[PBEsol ΔSCF on r2SCAN+rVV10 geometries] am-HfO2 with a surface OH concentration of 6.7 per nm², N atom (bonded to 2 C and Sn; one of 2 alike) of intact adsorbed Sn(NMe2)4, adsorption density 0.84 nm⁻² (remark: not checked against measurements; one small patch, and a learned potential made the glass; at best metastable, as a reacted form is lower; a bond of the surface opens): N 1s BE shift vs. N bonded to 2 C and Sn in Sn(NMe2)4(g) = -0.90 eV
[r2SCAN+rVV10] wurtzite GaN with Gd on 8.33% of the cation sites, (0001) film at -2% biaxial strain, one quasi-random Ga44Gd4N48 cell, single domain (remark: this method missed its lab check): d33,f along the film normal = 1.89 pm/V
[LAK on r2SCAN geometries] amorphous Ga2O3, O atom (bonded to 3 Ga; 3.16 Å from the defect) at an O vacancy holding one H (charge +1; as H on metal; the missing O was bonded to 3 Ga; nearest metals Ga at 1.7 Å, Ga at 1.9 Å, Ga at 2.5 Å, Ga at 3.1 Å and Ga at 3.5 Å) (remark: such values missed their lab check; a learned potential made the glass): ¹⁷O quadrupolar coupling constant C_Q = 5.62 MHz
[r2SCAN with half a core hole] a-In–Ga–Zn–O with cation ratio In:Ga:Zn = 4:2:3, O atom (neighbours Ga at 1.78 Å (which has 4 O), In at 2.05 Å (5 O)), pristine structure from quench run 4, 1 eV line broadening, absolute energy scale set by the measured peak of ZnO (remark: such values missed their lab check; a learned potential made the glass): rising-edge energy at 0.25 Mb in the O K-edge absorption spectrum = 531.05 eV, centroid energy of the O K-edge absorption spectrum between 528 and 548 eV = 538.39 eV, E_peak (O K-edge XAS, peak 1 of 3) = 534.1 eV, O K-edge absorption peak energy (2nd of 3 peaks) = 536.8 eV, E_peak (O K-edge absorption, peak 3 of 3) = 544.6 eV
[r2SCAN on r2SCAN+rVV10 geometries] bare Mo(110) surface, C atom (bonded to 2 H and 2 C; one of 2 alike) of intact adsorbed tricarbonyl(1,3-cyclohexadiene)ruthenium, adsorption density 0.89 nm⁻² (remark: a charge-transfer final state, so the main line may lie higher): final-state partial charge on C from Bader analysis, including the charge of the core hole = -1.06 e, adsorbate Bader electron gain in the core-hole state (overstates charge transfer) = 0.72
[LDA] an α-In2Se3-type monolayer of Ga2Se3, uniform polarization reversal at fixed lattice (remark: not checked against measurements; the gap closes away from the polar form, so it's sensitive to the k-mesh): switching barrier = 92.82 meV per 5-atom cell
[r²SCAN] a-InGaZnO4 cooled at a rate of 3 × 10¹² K/s, O atom (bonded to 1 In and 2 Ga at 1.86 to 2.11 Å), pristine structure from quench run 7 (remark: such values missed their lab check; a learned potential made the glass): ¹⁷O quadrupolar coupling constant C_Q = 5.81 MHz, electric-field-gradient (EFG) asymmetry η = 0.39
[r2SCAN+rVV10] RuO4 on OH-terminated 4H-SiC(0001), all top-layer Si dangling bonds capped by OH, associative (non-dissociative) adsorption at 1.02 nm⁻² (remark: the gap nearly closes, so it's sensitive to the cell and method; an idealized termination): d_min(H···O) for O-H···O hydrogen bonds donated by the surface = 2.11 Å, largest Δd(Ru-O) on adsorption = 0.004 Å